crystal, space group, case, method, first-shell Lu bond distance (max.) [Å], avg. transverse strain εT [%]
LiLu₂RuO₆, P2₁/c, uniaxial strain ∥ [010]: -0.8%, hybrid DFT (HSE06), 2.838, 0.404